Computed values

HSE06+D3(BJ) gives SrTaNO$_2$ [Pmm2] (remark: doubtful: the step to a band edge, which was taken from another method's bands, may not hold here) a calculated minimum direct band gap of 1.955 eV. As measured, SrTaNO2 (I4/mcm) has a band gap of 2.1 eV.
r2SCAN meta-GGA predicts that SrS$_2$ [I4/mmm] has a calculated minimum direct band gap of 2.079 eV.